According to a mean-field microkinetic model on optB88-vdW//rev-vdW-DF2 (worse than guessing on published processes), the (EtCp)Ir(CHD)/NH3/H2 thermal ALD process for Ir on Ir(111) (doses: 10 Pa for 2 s then 100 Pa for 10 s then 100 Pa for 10 s, with 5 s purges, chd: 1,3-cyclohexadiene) (remark: this model missed its lab check; the model has no sink for the precursor's carbon, so any that stays limits growth; no growth of Ir, with solid C favoured; that may be false, as this functional puts deposition too far uphill; not yet steady) has a net Ir growth per cycle (100 °C) of 0.00 atoms/nm² and a net Ir growth per cycle (300 °C) of 0.13 atoms/nm².